Simulation summary

Compound, System, Functional, Cubic forces at classical thermal displacements percent of harmonic, Four phonon percent of heat carrying phonons scattering, Tunnelling percent of conductivity
2H-SnS₂, at 300 K, r²SCAN+rVV10, 16, 4, 1